Computed values

Ti2IrGe2 (P4/mbm) by PBEsol+DMFT => largest long-lived d-shell local moment in the paramagnetic state 0.199 Bohr magnetons, largest unscreened (instantaneous) d-shell local moment 1.640 Bohr magnetons, mass enhancement m*/m 1.192
MoCu3RuNi3 (Amm2) by HSE06 (remark: doubtful: it includes the strain energy of another functional's geometry) => ΔEf 0.18 eV atom⁻¹
PbMgSSe (R3m, rhombohedral) by revTPSS => calculated band gap 0.23 eV
Sc3RuIr2Al3 (P-62m) by PET-OMAD-S (machine-learned potential) => ΔEf -0.80 eV atom⁻¹
SnSeTe, 2D slab by r²SCAN+rVV10 (remark: doubtful: two programs disagree under rev-vdW-DF2) => density of states within about 0.2 eV of the Fermi energy 0.189 states/eV per atom
Mg₂CdZn₂Se₅ (I-4m2, tetragonal) by PET-MAD-S 1.6 (machine-learned potential) => mean atomic volume 25.3 Å^3/atom
CaLaY₂Te₄ (Imma, orthorhombic), Imma ordering, 46% unlike pairs by HSE06 (remark: doubtful: it includes the strain energy of another functional's geometry) => configurational energy (P2/m ordering taken as zero) 0.083 meV per atom
Co3Cu5 (P4/mmm) by TASK => density of states within about 0.2 eV of the Fermi energy 0.588 states/eV per atom, DOS spin polarization near EF -56.56 %, largest atomic spin magnetic moment 1.948 Bohr magnetons